Simulation summary

[optB88-vdW on rev-vdW-DF2 geometries] bare Cu(100) surface, ordered monolayer of the phosphonic acid C6H7O3P (R-PO(OH)2 → RPO3* + H2, R = phenyl), 5.26 molecules per nm², 2 per cell (remark: not checked against measurements; noisy by about 0.05 eV): work function of the bare surface = 4.83 eV
[rev-vdW-DF2] bare Au(111), ordered monolayer of the thiol C6HF5S (R-SH → RS* + ½ H2, R = pentafluorophenyl), 3.92 molecules per nm², 2 per cell (remark: not checked against measurements; without the herringbone reconstruction): work function of the bare surface = 5.50 eV